First-principles data

- reconstructed, F-bearing fluorinated wurtzite ZnO(10-10) surface with 4.5 HF/nm² adsorbed, 1.34 nm² slab cell: r2SCAN+rVV10 (remark: a rebuilt layer, which a real surface needn't reach; from a provisional projection) ⟨ICOHP⟩ of F–Zn bonds for an added F atom bound to 3 Zn with at least one of them over 0.6 Å higher than itself -0.94 eV, average F-Zn bond order (ICOBI) for added F bonded to 3 Zn (at least one of them more than 0.6 Å above the F) 0.11